{"compound": "association complex formed by NbHCl4 and BH3 in the gas phase before they exchange ligands to yield NbH2Cl3 and BH2Cl", "system": "total electron spin 0", "method": "ωB97X-D3(BJ)", "B–Cl distance (bond formed in the reaction) [angstrom]": 3.28, "MBO(B–Cl) for the bond formed during the reaction": 0.00}